Compound	Case	Method	Remark	Isotropic ¹³C hyperfine coupling a [MHz]	Axial ¹³C hyperfine coupling b (A∥ = a + 2b) [MHz]
4H-silicon carbide	Ta in an interstitial position, 4H polytype, charge +2, spin 1/2, about Cs symmetry, nucleus: C with 4 Si at 1.88 to 1.89 Å, 4.61 Å from the atom with the most spin, mean of 2 alike	r²SCAN on HSE06 geometries	in a test radical the isotropic part was over 25% off the all-electron value	8.19	0.79